Calculated properties

CuMg$_2$ (space group Fddd, orthorhombic), structure optimized with r2SCAN, axes chosen so that c > b > a; PBEsol + Boltzmann transport with a constant relaxation time (remark: the same calculation in r2SCAN missed its lab check on Hall coefficients for a constant mean free path); ordinary low-field Hall coefficient R$_H$ for B ∥ a at 295 K (negative for electrons): 0.114 ×10⁻¹⁰ m³/C; normal Hall coefficient at 295 K (low field along b, negative for n-type conduction): -0.553 ×10⁻¹⁰ m³/C; low-field ordinary Hall coeff. (295 K, B ∥ c, n-type negative): -2.13 ×10⁻¹⁰ m³/C; directionally averaged low-field Hall coefficient R$_0$ at T = 295 K: -0.858 ×10⁻¹⁰ m³/C